Computed values

| formula | space group | case | method | remark | result |
|---|---|---|---|---|---|
| AcMnOTe₂ | C2/m, #12 | neutral native Ac interstitial (Acᵢ), 30-atom cell | r²SCAN | not the ground state | largest displacement of a host atom 2.182 angstrom |
| Rb2ZnAsH | P21/m | (100) surface, 13.4 Å film | r²SCAN+SOC | - | ionisation energy 2.33 eV |
| Sc₃AsTe | P2₁/m, #11 | (1 0 0) slab, 19.2 Å film | OFR2 | - | E_vac − EF 2.74 eV |
| K2CaBr4 | C2/m | (100) surface, 18.3 Å film | LDA | - | CBM depth below vacuum 2.01 eV |